Calculated properties

r2SCAN+U+rVV10 run on Ti2I2BrCl (Pmn21) finished: magnitude of C_Q(Cl) = 5.75 MHz, highest Cl NQR frequency = 3.00 MHz
r2SCAN+rVV10 run on C24H26N2O14Zn2 (P-1, No. 2) finished: magnitude of C_Q(Zn) = 7.11 MHz, highest Zn NQR frequency = 1.95 MHz
r2SCAN+rVV10 run on Sr4PtAsO (I4mm, No. 107) finished: magnitude of C_Q(O) = 2.47 MHz, highest O NQR frequency = 0.740 MHz
r2SCAN+rVV10 run on BiCuSnTe3 (P2_1/m, No. 11) finished: magnitude of C_Q(Cu) = 32.9 MHz, highest Cu NQR frequency = 16.7 MHz, tin electric field gradient (V_zz) = -4.19 ×10²¹ V/m², electric field gradient asymmetry η at the tin nucleus = 0.36